Crystal, System, Functional, Remark, Screening function (1.8 Å apart), Screening function (2 Å apart), Screening function (2.2 Å apart)
an isolated pair of neutral La and Re atoms, "lowest electronic state found, the interaction energy over the bare nuclei's repulsion", scalar-relativistic r2SCAN, "not checked against measurements; r2SCAN's free La atom has a configuration that isn't the lowest in CCSD(T); lacks spin-orbit coupling, which matters here", 4.01e-05, -8.94e-05, -0.000133